First-principles data

rev-vdW-DF2 run on MoCl₂* → MoCl* + Cl* on Mo(110) already carrying 5.3 × 10¹⁴ C adatoms/cm², 1.12 nm² surface supercell (remark: the layer has a lower arrangement that the search missed; the layer rearranges into a higher form than its reference, and a lower one may exist) finished: dTS(Mo-Cl), breaking bond = 2.97 Å, magnitude of the imaginary frequency at the transition state in the rigid-slab approximation = 39 cm⁻¹, net Bader charge on the adsorbate in the activated complex = 0.13 e, ΔE_ZPE‡ for the forward reaction = 0.00 eV